DFT results

According to PBEsol, a Ga atom occupying a C lattice site (Ga_C) in MgSrC2O6 (R-3, No. 148) (substituted fraction x = 1/8) has a total magnetization of the cell of 1 Bohr magnetons and a largest single-site spin moment (m_max) of 0.142 Bohr magnetons.
At the r2SCAN level, Sc5AsSe4 (Immm, No. 71) shows a density of states N(E) averaged over approximately EF ± 0.2 eV of 0.536 states/eV per atom, a Voigt–Reuss–Hill shear modulus of 49.03 GPa, an aggregate Young's modulus Y (VRH) of 124.0 GPa, a polycrystalline Poisson's ratio ν (Hill average) of 0.265, a longitudinal wave velocity of the polycrystalline aggregate of 5.529 km/s and a polycrystalline transverse sound velocity of 3.128 km/s.